Calculated properties

crystal	symmetry	theory	G [GPa]	modulus of elasticity [GPa]
Ho5Tl2Sb2	No. 64	DFT (PBEsol)	30	79